DFT results

Crystal  Symmetry  Case  Theory  Result  experiment
orthorhombic Ba3ZrTi2O9 (barium zirconium titanium oxide)  No. 25  under uniaxial strain of +2% in the [001] direction  DFT-PBEsol  longest Ti–X distance (X = first-shell neighbor) 2.027 Å; mean ε_trans -0.424 %  -
HgInGaS4  Aem2  -  PBE0@PBE  calculated energy gap 2.45 eV  HgInGaS4 (hexagonal): band gap 2.41 eV